Calculated properties

According to r2SCAN, Cu5ZnSe (P4/mmm) has a basal-plane resistivity due to electron-phonon scattering at room temperature of 15.28 μΩ-cm, a phonon-limited electrical resistivity ρc at room temperature of 10.49 μΩ-cm, an electron-phonon interaction constant lambda of 0.379 and an electronic mean free path at room temperature of 10.33 nm.